Simulation summary

A (201) slab of orthorhombic GeS3Sc4 in #65 was studied in r2SCAN meta-GGA, where its specific surface energy equals 0.67 J/m2.

Within r2SCAN meta-GGA, hexagonal Ga6La2Sr in #191 is found to have a bulk modulus B of 63 GPa.

Within r2SCAN meta-GGA, hexagonal AgBiSr in #194 is found to have a magnetic moment per atom of 0.00 μ_B/atom.

tetragonal Al4Co5Mn in #123 was studied in r2SCAN meta-GGA, where its ΔE_f equals -0.45 eV/atom.

orthorhombic In4LiSr in #63 was studied in r2SCAN meta-GGA, where its Fermi velocity (RMS average) equals 7.72 10⁵ m/s, its plasma frequency ω_p along a equals 5.37 eV, its plasma frequency along the b axis equals 4.42 eV and its c-axis plasma frequency equals 3.57 eV.

Within r2SCAN meta-GGA, a (213) slab of tetragonal Bi3In4Pb in #140 is found to have a specific surface energy of 0.31 J/m2.

trigonal In2Te in #164 was studied in HSE06+D3, where its calculated band-gap energy equals 0.00 eV.

Within r²SCAN+rVV10, cubic tin (Sn) in #225 is found to have a calculated band-gap energy of 0.00 eV. Measurements on Sn (α, Fd-3m) find a band gap of 0.0 eV (0 K).

tetragonal LiRbTe2Zn in #119 was studied in r²SCAN+rVV10, where its cell volume per atom equals 29.1 Å³ per atom.

monoclinic CuGa3Hf2 in #8 was studied in vdW-DF-cx, where its cell volume per atom equals 16.2 Å³ per atom.

Zn3N2 in Ia-3 was studied in Boltzmann equation in r²SCAN, where its proportion of κ_L due to wave-like phonon tunnelling at 300 K (Boltzmann equation, r2SCAN) equals 25.02 %, its r2SCAN Boltzmann-transport lattice thermal conductivity anisotropy (highest/lowest direction) at 300 K equals 1.00, its lattice thermal conductivity along the least conductive direction at 300 K (BTE, r2SCAN) equals 2.90 W/m·K, its r2SCAN BTE mode-averaged phonon linewidth normalized by frequency at 300 K equals 4.31 %, its Tr(κ_L)/3 at 300 K from DFT (r2SCAN) and the Boltzmann transport equation equals 2.90 W/m·K and its direction-averaged κ_L (r2SCAN, 300 K, 20 nm grains) equals 1.6 W/m·K.

KTl2MoF6 in Fm-3m was studied in HSE06 with independent particles, where its ε_∞ (HSE06-IPA) equals 2.78 and its HSE06 absorption coefficient at 193 nm equals 16.105 per μm.

Within HSE06 hybrid DFT, monoclinic AsSbTe3 in #12 is found to have a calculated band-gap energy of 0.49 eV.

Within Boltzmann equation in r²SCAN+rVV10, tetragonal CuInMg2Se4 in #121 (temperature: 300) is found to have a Tr(κ_L)/3 at 300 K from DFT (r2SCAN) and the Boltzmann transport equation of 6.58 W/m·K, a lattice thermal conductivity along the least conductive direction at 300 K (BTE, r2SCAN) of 5.77 W/m·K, a r2SCAN Boltzmann-transport lattice thermal conductivity anisotropy (highest/lowest direction) at 300 K of 1.21, a r2SCAN BTE mode-averaged phonon linewidth normalized by frequency at 300 K of 1.36 % and a proportion of κ_L due to wave-like phonon tunnelling at 300 K (Boltzmann equation, r2SCAN) of 1.86 %.

BiP5 in P21 was studied in HSE06 hybrid DFT, where its calculated smallest direct gap equals 0.39 eV.

Within r2SCAN meta-GGA, tetragonal ordered MgSn0.5Ge0.5P2 in #82 is found to have a density of 3.22 g/cm³, an energy above the convex hull of competing phases of 7 meV/atom and a cohesive energy (E_coh) of 3.42 eV/atom.

Within linear response in r²SCAN, orthorhombic SiTc2 in #62 (spin-orbit: if heavy) is found to have an electron-phonon mass enhancement parameter λ of 0.85.

orthorhombic Sc2SnTe4 in #62 was studied in r2SCAN meta-GGA, where its density equals 5.54 g/cm³, its energy above the convex hull of competing phases equals 39 meV/atom and its cohesive energy (E_coh) equals 3.98 eV/atom.

tetragonal S5Y4 in #87 was studied in r²SCAN+rVV10, where its optical transmission window width above the lowest-energy plasmon equals 0.94 eV, its hyperbolic bandwidth equals 0.00 eV, its C*_ab equals 37, its L* equals 34, its CIE a* equals 36 and its CIE 1976 colour parameter b* equals -8.

Ti5ON4 in I4/m (spin-orbit: if heavy) was studied in linear response in r²SCAN, where its electron-phonon mass enhancement parameter λ equals 0.74.

Within r2SCAN meta-GGA, Pd2Ge in I4/mmm is found to have a bulk modulus B of 153 GPa.

Within DFT (PBEsol), monoclinic AsNiSc2 in #11 is found to have a magnetic moment per atom of 0.00 μ_B/atom.

Within r²SCAN, with independent particles, rhombohedral Co2Fe5 in #166 is found to have an Im(ñ) of the film at 193 nm of 1.58, a n_film(193 nm) of 0.87 and a film thickness required to reach an optical density of 3 at 193 nm of 72 nm.

monoclinic Ge2Se6Si in #15 was studied in Boltzmann equation in r²SCAN+rVV10, where its proportion of κ_L due to wave-like phonon tunnelling at 300 K (Boltzmann equation, r2SCAN) equals 14.14 %, its r2SCAN Boltzmann-transport lattice thermal conductivity anisotropy (highest/lowest direction) at 300 K equals 1.43, its lattice thermal conductivity along the least conductive direction at 300 K (BTE, r2SCAN) equals 0.89 W/m·K, its r2SCAN BTE mode-averaged phonon linewidth normalized by frequency at 300 K equals 2.18 % and its Tr(κ_L)/3 at 300 K from DFT (r2SCAN) and the Boltzmann transport equation equals 1.02 W/m·K.